r2SCAN+rVV10+SOC run on intermetallic PtCu2Al2 [Cm] finished: average volume per atom = 13.2 Å³/atom
DFT-PBEsol run on Li2HgI4 (lithium mercury iodide) [I-42m], at 0.5 gigapascals finished: lowest q = 0 optical phonon frequency ν_opt (minus sign if imaginary) = 34.73 cm-1, mean clamped-ion dielectric constant = 4.603, directionally averaged long-wavelength refractive index = 2.146
DFT-PBEsol run on intermetallic TaV5Pd4 [Cmmm] (remark: doubtful: it relaxed to a cell whose proportions differ from the given one's by over 8%) finished: mean density of states in a window of roughly ±0.4 eV centred on EF = 0.945 states/eV per atom, Hill shear modulus = 60.02 GPa, isotropic Young's modulus in the Voigt–Reuss–Hill (VRH) scheme = 163.9 GPa, highest phonon frequency at q = 0 for the cell used in the calculation = 278.4 cm-1, mixing enthalpy with respect to I4/mmm Ta3Pd2 and I4/mmm V3Pd2 = 50.91 meV atom⁻¹, Hill-averaged Poisson ratio = 0.365
DFT-PBEsol run on Zn3S2Se [P3m1], +1.5% biaxial strain in the (0001) plane finished: strain energy = 3.806 meV atom⁻¹, mean in-plane normal stress in the tension-positive convention = 2.130 GPa
DFT-r2SCAN run on Ba3SrNb2O9 (barium strontium niobium oxide) [P-3m1], -1.2% isotropic strain within the (0001) plane finished: lowest q = 0 optical phonon frequency ν_opt (minus sign if imaginary) = -83.50 cm-1, mean clamped-ion dielectric constant = 4.217, directionally averaged long-wavelength refractive index = 2.054, optical birefringence (extraordinary minus ordinary) = -0.083
rMS-RPBEl run on TlSnSe3 (thallium tin selenide) [P-31m] (remark: doubtful: it includes the strain energy of another functional's geometry) finished: ΔEf = -0.08 eV/atom
r2SCAN+SOC run on KCsH2S2 [Pm] finished: mixing enthalpy with respect to R3m KHS and R3m CsHS = 26.73 meV atom⁻¹
B3PW91 run on WTe2 [R3m] finished: computed smallest valence-to-conduction band gap at the same k-point = 1.910 eV
r2SCAN-L run on Ca2PtN2 (calcium platinum nitride) [I4/mmm] finished: computed band gap Eg = 0.00 eV
DFT-r2SCAN run on Y4Au3Li [P4/mmm] finished: lowest q = 0 optical phonon frequency ν_opt (minus sign if imaginary) = 37.46 cm-1
PET-OMat-S (machine-learned potential) run on La2NiCuGe2 (lanthanum nickel copper germanide) [P-6m2] finished: average volume per atom = 21.8 Å³/atom
DFT-HSE06 run on RbLiSnCl6 (rubidium lithium tin chloride) [P312], +0.8% isotropic strain within the (0001) plane finished: cell parameter a = 6.640 Å, c lattice constant = 7.297 Å, ρ = 2.526 g/cm3, avg. NN distance rNN = 2.565 Å, shortest bond length from Sn to its first coordination sphere = 2.449 Å, distance from tin to the furthest atom in its first coordination sphere = 2.449 Å
DFT-PBEsol run on intermetallic VW [Cmme] (remark: without LO-TO splitting) finished: highest-frequency Γ mode without LO–TO splitting = 283 cm-1
DFT-PBEsol run on CrCo5 [P4/mmm] finished: magnetization M = 1.09 μB/atom
DFT (LDA) run on ordered AgI0.5Cl0.5 [P4/mmm] finished: average volume per atom = 22.9 Å³/atom
r2SCAN+D3(BJ)-ATM run on Cs2VOF5 [I4mm] (remark: without LO-TO splitting) finished: highest-frequency Γ mode without LO–TO splitting = 964 cm-1
DFT-PBEsol run on intermetallic TaNb3V [Cm] finished: average volume per atom = 16.7 Å³/atom
CHGNet 0.3.0 (machine-learned potential) run on intermetallic Ti4Cr [I4/m], -3% isotropic strain within the (001) plane finished: lowest q = 0 optical phonon frequency ν_opt (minus sign if imaginary) = 84.33 cm-1
MS1 run on thortveitite-type scandium pyrosilicate, (001) biaxial strain, ε∥ = +2.4%, ε⊥ = 0 finished: strain energy = 14.13 meV atom⁻¹, mean in-plane normal stress in the tension-positive convention = 8.328 GPa
DFT-r2SCAN run on intermetallic Ti2Co3Al [R-3m] finished: ΔEf = -0.30 eV/atom
DFT-HSE06 run on Cd3Se2Te [P3m1], -1.5% isotropic strain within the (0001) plane finished: average volume per atom = 30.5 Å³/atom
EAM (force field) run on intermetallic MgNi2Cu3 [P6/mmm] finished: Hill shear modulus = 45.75 GPa, isotropic Young's modulus in the Voigt–Reuss–Hill (VRH) scheme = 123.2 GPa, elastic constant C11 = 196.1 GPa, elastic constant C12 = 99.69 GPa, elastic constant C13 = 100.7 GPa, elastic constant C33 = 208.9 GPa
N12-SX run on AgNaSn2Cl6 (silver sodium tin chloride) [R3] finished: computed smallest valence-to-conduction band gap at the same k-point = 4.527 eV
DFT (LDA) run on BaSrScSbO6 [Cm] (remark: doubtful: it includes the strain energy of another functional's geometry) finished: ΔEf = -3.04 eV/atom
PET-OMat-S+D3(BJ) (machine-learned potential) run on Ga5AlAs6 (gallium aluminum arsenide) [P31m] finished: orientation-averaged phonon thermal conductivity at 300 K = 25.17 W/m-K, κL perpendicular to c at 300 K = 24.62 W/m-K, c-axis phonon thermal conductivity κph at T = 300 K = 26.25 W/m-K, average lattice thermal conductivity of the isotopically pure crystal at 300 K = 25.52 W/m-K
DFT-HSE06 run on TiHfGeSi3 [C2] finished: average volume per atom = 15.4 Å³/atom
r2SCAN+rVV10 run on intermetallic Ni8Li3Cu [P-3m1] finished: average volume per atom = 10.7 Å³/atom
SOGGA11 run on SrMg2P2 (strontium magnesium phosphide) [I4/mmm] finished: hole effective mass (harmonic mean over directions) = 0.497 m₀, elastic constant C11 = 106.4 GPa, elastic constant C12 = 6.13 GPa, elastic constant C13 = 17.04 GPa, elastic constant C33 = 72.86 GPa
DFT-PBEsol run on intermetallic ScTiAg [P4/nmm] finished: ab-plane ρ × λ = 10.13 10⁻¹⁶ Ω m², (ρλ)_c = 22.47 10⁻¹⁶ Ω m², Hill-averaged Poisson ratio = 0.321, polycrystalline longitudinal sound velocity = 4.946 km/s, transverse acoustic velocity vT in polycrystalline form = 2.537 km/s, θD from elastic constants = 319.6 K
DFT-r2SCAN run on Cu2GeTe3 (copper germanium telluride) [Imm2], +1% isotropic strain within the (010) plane finished: mean density of states in a window of roughly ±0.2 eV centred on EF = 0.171 states/eV per atom, strain energy = 1.820 meV atom⁻¹, mean in-plane normal stress in the tension-positive convention = 1.048 GPa
PBEsol0 run on Cd2Hg2ZnS5 [I-4m2] finished: lowest q = 0 optical phonon frequency ν_opt (minus sign if imaginary) = 29.74 cm-1
DFT-r2SCAN run on Zr2InN (zirconium indium nitride) [R-3m] finished: mean density of states in a window of roughly ±0.2 eV centred on EF = 0.440 states/eV per atom, mean Fermi speed = 3.944 10⁵ m/s, Hill shear modulus = 78.74 GPa, isotropic Young's modulus in the Voigt–Reuss–Hill (VRH) scheme = 198.9 GPa, elastic constant C11 = 262.6 GPa, elastic constant C12 = 63.26 GPa